Calculated properties

K$_3$S$_2$O in P3, +1.6% (0001) biaxial strain | PBE | strain normal to the (0001) plane -1.123 %
Ru$_7$W$_3$Ti$_3$ in R3m, -1.2% (0001) biaxial strain | PBEsol | strain normal to the (0001) plane 1.096 %
strontium cerate in P3m1, +2.4% (0001) biaxial strain | PBE | strain normal to the (0001) plane -2.573 %
B$_7$N$_4$P$_3$ in R3m, +0.75% (0001) biaxial strain | PBEsol | strain normal to the (0001) plane -0.245 %
Na$_2$HCl in R$\bar{3}$m, +2% (0001) biaxial strain | PBEsol | strain normal to the (0001) plane -1.212 %
1T-TaSe2 in P-3m1, -2% biaxial strain in the (0001) plane | rev-vdW-DF2 | strain normal to the (0001) plane 1.301 %
Pb5S3Se2 in R-3m, +1.5% biaxial strain in the (0001) plane | PBEsol | strain normal to the (0001) plane -1.646 %
InSbNi$_2$O$_6$ in R3, +1% (0001) biaxial strain | PBEsol | strain normal to the (0001) plane -1.141 %
Fe$_5$Y in P6/mmm, -2% (0001) biaxial strain | PBEsol | strain normal to the (0001) plane 1.264 %
PtIrMn$_6$ in P$\bar{6}$m2, +1.5% (0001) biaxial strain | PBE | strain normal to the (0001) plane -0.852 %
SrNaP in P$\bar{6}$2m, +0.5% (0001) biaxial strain | PBE | strain normal to the (0001) plane -0.230 %
iridium diselenide in P$\bar{3}$m1, +2.4% (0001) biaxial strain | PBE+D3(BJ) | strain normal to the (0001) plane -1.891 %